Compound, Space group, System, Functional, Remark, Result
solid Ga2(NHtBu)2Cl4, -, "molecular crystal, space group P21/c, 2 formula units per primitive cell", rev-vdW-DF2, "this method missed its lab check on differences between like compounds; melting and decomposition are ignored; this method overstates metal-organics' vapor pressures, on average over tenfold; a very soft mode may overstate the entropy and pressure; this functional's sublimation energies depend on the pseudopotentials", log10 vapour pressure (Pa) at 100 °C 0.1
Nb2N, "P-31m, trigonal", diffusion of interstitial Ge, RPBE on r2SCAN geometries, "not checked against measurements; a lower, disordered structure isn't counted", "Em in the (001) plane 1.88 eV; migration barrier in all three dimensions 2.72 eV; dissolution energy of Ge at the rate-limiting saddle point (reference: bulk germanium) 6.03 eV; E_int − E_min, with E_int for the true interstitial and E_min for the lowest-energy form, on a host site 0.56 eV; Em for the direct interstitial mechanism, solute never residing on a host site 1.32 eV"
amorphous indium gallium zinc oxide with an atomic ratio of In:Ga:Zn = 3:2:1, -, "O atom (bonded to 3 In; 3.34 Å from the defect) at interstitial H (charge +1; as a hydroxyl; nearest metals Ga at 2.5 Å, In at 2.7 Å, Zn at 2.8 Å, Ga at 3.1 Å and In at 3.1 Å)", HSE06 on r2SCAN geometries, such values missed their lab check; a learned potential made the glass; includes a lasting rearrangement of the glass, oxygen-17 quadrupolar coupling C_Q 3.93 MHz
an O vacancy holding one H in amorphous In-Ga-Mg oxide (In:Ga:Mg = 1:1:1), -, "Fermi level at the conduction band minimum, against ½O2 and ½H2", HSE06, "a learned potential made the glass; not checked against measurements; some of its traps are shallow in r2SCAN, and may ionise in a larger cell", "formation energy standard deviation among defect sites, charge -1 0.59 eV"
gas-phase silylation WH2Cp2 + SiHCl3 → WH(SiCl3)Cp2 + H2, -, -, ωB97M-V//ωB97X-D3(BJ), not checked against measurements, ΔH‡(298 K) relative to separated reactants on the singlet surface 155.4 kJ/mol
amorphous Ga2O3, -, "O atom (bonded to 3 Ga; 2.61 Å from the defect) at an O vacancy holding one H (charge -1; as H on metal; the missing O was bonded to 3 Ga; nearest metals Ga at 1.9 Å, Ga at 2.0 Å, Ga at 2.2 Å, Ga at 3.0 Å and Ga at 3.2 Å)", r2SCAN, such values missed their lab check; a learned potential made the glass; metals trap two of the electrons, oxygen-17 quadrupolar coupling C_Q 5.47 MHz; η (EFG) 0.78
V_SiH_2 complex near the SiO2/Si0.75Ge0.25(001) interface with the Si0.75Ge0.25 strained to Si, -, at a depth of 3.5 Å in the Si0.75Ge0.25 from interface 1, HSE06, one site in one model; a nearby site is lower; a lower state of another sort isn't counted; includes a wider rearrangement of the stack; not checked against measurements, "Eb relative to 2 free H atoms (positive if bound), at fixed charge q = 0 6.13 eV; Eb relative to 2 free H atoms (positive if bound), at fixed charge q = -1 5.91 eV; binding energy w.r.t. 2 gas-phase H atoms (positive when bound), Fermi level at the valence band edge of Si0.75Ge0.25 6.13 eV; E_bind (positive = bound) referenced to 2 H atoms in vacuum, EF = (E_VBM + E_CBM)/2 of Si0.75Ge0.25 6.10 eV"
gaseous TeH(OEt), -, name: ethoxohydridotellurium, G0W0@ωB97X-D3(BJ)//ωB97X-D3(BJ), not checked against measurements, "EB of occupied level 2 (numbered from the HOMO, degenerate levels grouped) 10.5 eV; EB of occupied level 3 (numbered from the HOMO, degenerate levels grouped) 11.4 eV; EB of occupied level 4 (numbered from the HOMO, degenerate levels grouped) 12.4 eV; EB of occupied level 5 (numbered from the HOMO, degenerate levels grouped) 13.5 eV; EB of occupied level 6 (numbered from the HOMO, degenerate levels grouped) 13.7 eV; EB of occupied level 7 (numbered from the HOMO, degenerate levels grouped) 14.3 eV"
the reactant complex of the gas-phase abstraction Ru(CH2CHCH2)2(cod) + CH3 → Ru(cyclo[CH2CH2CHCHCH2CHCHCH])(CH2CHCH2)2 + CH4, -, "doublet; cod: 1,5-cyclooctadiene", ωB97X-D3(BJ), -, molar entropy at 298 K and 1 bar referenced to the isolated reactants -91.4 J/(mol K); Hirshfeld group charge Q of the atoms originating from the first reactant -0.02 e; fragment spin population of reactant 1 0.04
atomic S on the Pd(111) surface, -, "1.7 S atoms/nm², most stable site", rev-vdW-DF2, this method missed its lab check on pure metals, "ΔE_S = E(S*) − E(*) − [E(H2S, gas) − E(H2, gas)] -1.92 eV"
gaseous Zr(C11H19O4)2(NMe2)2 (C11H19O4 has SMILES CC(C)(C)OC(=O)C=C([O-])OC(C)(C)C), -, "from the crystal with space group P-1, 4 formula units per primitive cell, hypothetical packing copied from the Ti analogue", rev-vdW-DF2, -, electric dipole moment 0.62 D; mean Zr-O bond length 2.175 angstrom; mean Zr-N bond length 2.081 angstrom
"Li/Zr co-substituted GaN in the layered hexagonal phase, kept flat, with cation-site fractions of 8.33% and 16.7%, respectively", -, "unstressed, disorder represented by a single Ga36Zr8Li4N48 quasirandom cell", PBEsol, not checked against measurements, a 3.407 angstrom; lattice constant c 4.619 angstrom
reaction Mo((CH3)3CN)2(N(CH3)2)2* → Mo(CH3C(CH2)(CH3)N)((CH3)3CN)(N(CH3)2)2* + H* on Mo(321) precovered with 1.8 (CH3)3CN per nm², -, in-plane cell area 1.67 nm², rev-vdW-DF2, -, "breaking C-H bond distance at the TS 1.52 angstrom; magnitude of the TS imaginary frequency with the slab atoms held fixed 1024 1/cm; Q_ads^TS (Bader, net) -2.01 e; zero-point energy correction to the forward activation energy -0.27 eV"
"conversion of 2 PtF6 and 4 SiH3Cl gas molecules into one formula unit of solid Pt2Si plus 3 SiF4, 4 H2 and 4 HCl in the gas phase", -, -, CCSD(T) with measured sublimation enthalpies and rev-vdW-DF2's formation energy of the solid, -, reaction enthalpy at 298 K -38.86 eV
hydroxyl-terminated wurtzite ZnO(0001) with bridging OH at a surface density of 5.6 nm⁻², -, "surface O atom (bonded to 3 Zn, and to In of the adsorbate; 0.1 Å below the adsorbate-free surface's top heavy atom) beside the adsorbed product of the step O-H* + In(acac)3 → O-In(acac)2* + Hacac, at a coverage of 0.92/nm²", r2SCAN on r2SCAN+rVV10 geometries, the slab has an unscreened polarization field; the product may have lower forms, "ground-state Bader charge of O -1.25 e; net Bader charge of the core-ionized oxygen atom, core-hole charge included -0.80 e"
"shorted ZrO2-based FeCAP (Pca21 phase, (111) orientation) with V(111) electrodes", -, "monodomain film of 6 cation layers, body-centered cubic vanadium strained to match it, abrupt interfaces, cubic fluorite as the nonpolar reference", spin-polarized r2SCAN+rVV10 on geometries relaxed without spin, the same calculation in HSE06 missed its lab check; an electrode reconstructed, Schottky barrier for electrons ΦBn (P away from the contact) 0.80 eV; EC − EF at the interface that the polarisation points towards 1.00 eV; hole injection barrier at the electrode from which the polarization points away 3.56 eV; Schottky barrier for holes ΦBp (P toward the contact) 3.37 eV